Calculated properties

r2SCAN+rVV10 run on bare amorphous-InGaZnO4 surface, loss peak (mostly the symmetric C-H stretch of CH3 bonded to Ga) in the infrared difference spectrum (after less before, reacting groups only, field normal to the surface, 20 cm-1 line width) of the step AlMe2* → AlMe* + Me* (earlier: AlMe3 monomer dissociates at its bond to Me), computational cell 1.2 nm² in area (remark: not checked against measurements; one small patch, and a learned potential made the glass; the product may have lower forms) finished: infrared (IR) absorption intensity lost per simulation cell, as for one line of the same height = 1.5 km/mol